Simulation summary

Crystal & Space group & System & Method & ε_⊥ (normal to the (0001) plane) [%] \\
\hline
VCoGe & P6₃/mmc, no. 194 & ε_biax = -0.8% in the (0001) plane & r2SCAN & 0.721 \\
GaAl3BP5 & R3m & +2% biaxial strain in the (0001) plane & r2SCAN & -0.878 \\
PbRuTeO₆ & P312, no. 149 & ε_biax = +2% in the (0001) plane & HSE06 & -2.098 \\
AlSb (aluminum antimonide) & P6₃/mmc, no. 194 & ε_biax = -1% in the (0001) plane & PBEsol & 1.514 \\
MgAl₂SnO₆ & R3, no. 146 & ε_biax = +1% in the (0001) plane & r2SCAN & -0.576 \\
Pt₅S₃Se₅Te₂ & P3m1, no. 156 & ε_biax = -2% in the (0001) plane & r2SCAN+D3(BJ) & 4.042 \\
KNaCu2Se2 & P-3m1 & -3% biaxial strain in the (0001) plane & HSE06 & 2.041 \\
RhPtNiAl₃ & P3m1, no. 156 & ε_biax = -1.5% in the (0001) plane & r2SCAN & 1.174 \\
Ga₄B₂As₃Sb₃ & P3m1, no. 156 & ε_biax = +1.5% in the (0001) plane & r2SCAN & -0.579 \\
AlSiS & R-3m & +0.75% biaxial strain in the (0001) plane & r2SCAN+D3(BJ) & -0.492 \\
Sc3In2Al2N7 & R-3m & -2% biaxial strain in the (0001) plane & HSE06 & 0.802 \\
CsK2InCl6 & R3 & +2% biaxial strain in the (0001) plane & r2SCAN & -2.694 \\
BaSrAg₂P₂ & P3̄m1, no. 164 & ε_biax = -1.2% in the (0001) plane & r2SCAN & 0.867 \\
Ga₃P₂As & P3m1, no. 156 & ε_biax = -1.5% in the (0001) plane & r2SCAN & 0.686 \\
La₃FeBi & R3m, no. 160 & ε_biax = +1% in the (0001) plane & r2SCAN & -0.585 \\
TaWSe₃Te & P3m1, no. 156 & ε_biax = +3% in the (0001) plane & r2SCAN+rVV10 & -1.045 \\
SrMgC₂O₆ & R3̄, no. 148 & ε_biax = -1% in the (0001) plane & r2SCAN & 1.242 \\
CdHOBr & P6₃mc, no. 186 & ε_biax = +1.5% in the (0001) plane & r2SCAN & -1.932 \\
AcHgO6I & P312 & +3% biaxial strain in the (0001) plane & r2SCAN & -3.546 \\
CaMgVI₆ & P312, no. 149 & ε_biax = -1% in the (0001) plane & HSE06+D3 & 0.552 \\
Hf₂SnSe₆ & P3̄m1, no. 164 & ε_biax = +1% in the (0001) plane & HSE06+D3 & -0.471 \\
Mg₃Zn₂O₅ & R3̄m, no. 166 & ε_biax = -0.8% in the (0001) plane & r2SCAN & 0.433 \\
1T-TaS2 & P-3m1 & +1.2% biaxial strain in the (0001) plane & r2SCAN+D3(BJ) & -0.536 \\
InGaAl₃N₅ & R3m, no. 160 & ε_biax = +3% in the (0001) plane & r2SCAN & -1.205 \\